Calculated properties

Formula & System & Theory & Cp-Fe-Si angle [degrees] \\
\hline
gaseous FeCp(SiH3)(CO)2 & name: dicarbonyl(cyclopentadienyl)(silyl)iron & ωB97X-D3(BJ) & 120 \\